Computed values

orthorhombic CIF3 (Cmc21) | GLLB-SC | calculated direct band gap 5.570 eV
ordered SnSe0.5Te0.5, freestanding sheet, both in-plane lattice constants changed by +2% | HSE06 | calculated direct band gap 1.437 eV | directional harmonic mean hole mass ⟨1/m_h*⟩⁻¹ 0.296 mₑ | strain energy per atom 5.784 meV/atom | mean in-plane stress (σ_xx + σ_yy)/2 (negative in compression) 0.820 N/m
monoclinic C5H8F4N2O (C2/c), +1.5% (001) biaxial strain | HSE06+D3(BJ) | calculated direct band gap 6.426 eV
SnPtS4 (P3m1), -3% biaxial strain in the (0001) plane | GW (G0W0 from PBEsol) | calculated direct band gap 2.324 eV
hexagonal BiF3 (P63/mmc), at 5 GPa | r²SCANh | calculated direct band gap 6.844 eV | median energy of optical excitations 9.383 eV
CaPdO3 (P63mc), on the lattice of CaNiO3 | PBEsol | calculated direct band gap 1.367 eV
orthorhombic ordered Cd0.75Hg0.25Se (Pmm2) | PBEsol (remark: doubtful: the gap is so narrow that the bands may be crossed or inverted) | calculated direct band gap 0.096 eV
rhombohedral Cu2TeI6 (R-3) | HSE12s | calculated direct band gap 2.229 eV | directional harmonic mean hole mass ⟨1/m_h*⟩⁻¹ 0.791 mₑ
orthorhombic ScCl3 (Pmmn) | optPBE-vdW | calculated direct band gap 2.960 eV
rhombohedral Na2InBiI6 (R3) | r²SCAN | calculated direct band gap 1.821 eV
tetragonal ordered PbHf0.5Ti0.5O3 (P4/mmm) | DD-r²SCANH | calculated direct band gap 2.969 eV
trigonal W2CrS4Se2 (P3m1) | HSE06 | calculated direct band gap 1.250 eV